Calculated properties

Compound	Space group	Case	Method	Electron affinity [eV]
monoclinic MnC2O6	P21/c, no. 14	nanosheet, 2-layer	r2SCAN+rVV10	6.9